Within PBEsol, the (010) CuAuTe surface in Cmcm (8.9 Å slab) is found to have a surface energy of 0.29 J/m2.
the (100) Ga2S2Te surface in I4_1md (10.8 Å slab) was studied in PBE (remark: doubtful: the cell's symmetry or starting geometry may have kept it from a lower structure), where its mean distance to the nearest neighbour equals 2.375 Å, its distance between the film's outermost nuclei equals 11.12 Å and its shortest distance between two atoms equals 2.256 Å.
The In_Mg defect in rutile MgF2 (1 of 8 replaced) was studied in r2SCAN, where its net spin moment of the cell equals 1 μB.
FeB-type ZrGe was studied in PBEsol, where its lattice constant a equals 7.016 Å, its lattice constant b equals 3.893 Å, its lattice constant c equals 5.363 Å, its density equals 7.430 g/cm³, its mean distance to the nearest neighbour equals 2.678 Å and its shortest distance between two atoms equals 2.632 Å.
A neutral Si vacancy (site 2 of 5) in GeSi5N8 in Pm (28-atom cell, from the pure elements) was studied in rVV10 (remark: doubtful: it includes the strain energy of another functional's geometry), where its defect formation energy equals 10.92 eV.
Within PBE, the (110) α-W surface (6.7 Å slab) is found to have a work function of 4.83 eV. In the lab, it shows a work function of 5 eV (single crystal, (110) face, thermionic emission).
The In_Li defect in LiHg3 in P6_3/mmc (+1.2% biaxial strain in the (0001) plane, 1/6 doping) was studied in optB88-vdW, where its density of states within about 0.4 eV of the Fermi level equals 0.284 states/eV per atom.
AgPd3Zn4 in R-3m was studied in SevenNet-0 (machine-learned potential), where its energy of formation equals -0.38 eV/atom.
A two-dimensional structure of ordered PbSe0.75S0.25 was studied in PBE, where its electron affinity equals 3.16 eV.
The neutral Vac_Cu defect (6-fold site) in SrCu5 in P6/mmm (+3% biaxial strain in the (0001) plane, 36-atom supercell) was studied in PBE, where its mean outward shift of the defect site's first shell of neighbours equals 0.007 Å and its largest shift of a host atom equals 0.126 Å.
Within PBEsol, CaPbF4 in P21/m is found to have a shortest distance between two atoms of 2.278 Å.
Within r2SCAN, GeSn2Si3N8 in Pm is found to have a volume of 12.6 Å³/atom.
NbWSn2S8 in Cm was studied in PBE+D3(BJ), where its energy of formation equals -0.53 eV/atom.
A neutral Ni vacancy in MnNiF4 in Cmmm (24-atom cell) was studied in PBEsol, where its net spin moment of the cell equals 12 μB and its largest spin moment on one atom equals 4.014 μB.
Within PBEsol, the Ge_Al defect in ZnAl2SnO6 in P-3m1 (1 of 8 replaced) is found to have a lattice constant a of 3.130 Å, a lattice constant c of 13.20 Å, a mean distance from the doped site to its 4 nearest neighbours of 1.847 Å and a change in volume per atom of -0.888 %.
Within AM05, the Fe_Rh defect in face-centered cubic Rh (with 12.5% iron) is found to have a density of states within about 0.4 eV of the Fermi level of 1.282 states/eV per atom, a spin polarisation near the Fermi level of 11.15 %, a net spin moment of the cell of 3.712 μB and a largest spin moment on one atom of 2.960 μB.
A two-dimensional structure of ordered GeTe0.5S0.5 was studied in SCAN, where its calculated band gap equals 1.06 eV.
BiSbSeTe2 in R3m was studied in LAK, where its hole mass (harmonic mean over directions) equals 0.149 m_e.
Within PBEsol, a two-dimensional structure of Na2ReI6 is found to have an ionization energy of 6.02 eV.
InScAl2O6 in Cm was studied in r2SCAN, where its mean electron mass equals 0.41 m_e.
A neutral Zn vacancy in Zn2Ga3AlO8 in R-3m (28-atom cell) was studied in PBEsol, where its net spin moment of the cell equals 2 μB and its largest spin moment on one atom equals 0.423 μB.
Within r2SCAN, Co2NiSi6 in I4/mmm is found to have a lattice constant a of 3.766 Å, a lattice constant c of 15.99 Å, a density of 5.054 g/cm³, a mean distance to the nearest neighbour of 2.293 Å and a shortest distance between two atoms of 2.280 Å.
Within WC, the (001) pseudobrookite-type MgTi2O5 surface (5.0 Å slab) (remark: doubtful: it includes the strain energy of another functional's geometry) is found to have a surface energy of 1.43 J/m2.
Within PBE, a neutral Ta vacancy in HfTaN2 in P-6m2 (36-atom cell, from the pure elements) is found to have a defect formation energy of 2.20 eV.
The (100) surface of GaAlP2 in P-4m2 (5.8 Å film) was studied in HSE06@PBE, where its ionization energy equals 6.03 eV.
The neutral Vac_Sn defect in TiSnS4 in I-4 (supercell of 30 atoms) was studied in LDA, where its mean outward shift of the defect site's first shell of neighbours equals -0.893 Å and its largest shift of a host atom equals 1.242 Å.
ordered Sb2S1.5Se1.5 in P2_1/m was studied in r2SCAN+D3(BJ), where its volume equals 26.1 Å³/atom.
Within rVV10, a sheet of TaMoSe4 in Cm (3 layers) is found to have a density of states within about 0.2 eV of the Fermi level of 0.619 states/eV per atom.
Within PBE, the (110) zincblende HfC surface (7.1 Å slab) is found to have an electron affinity of 3.03 eV.
Within PBE, Si substituting for N (site 1 of 2) in Sc2GaN3 in Immm (6.67% Si) is found to have a lattice constant a of 3.217 Å, a lattice constant b of 4.643 Å, a lattice constant c of 9.457 Å, a mean distance from the doped site to its 6 nearest neighbours of 2.561 Å and a change in volume per atom of 6.698 %.
Within PBEsol, the neutral C_N defect in BaNCSCl in P2_1/m (supercell of 30 atoms) is found to have a mean outward shift of the defect site's first shell of neighbours of 0.050 Å and a largest shift of a host atom of 0.230 Å.
Within PBE, the (010) ordered Hf0.5Zr0.5O2 surface in Pc (15.7 Å slab) (remark: doubtful: it includes the strain energy of another functional's geometry) is found to have a surface energy of 1.19 J/m2.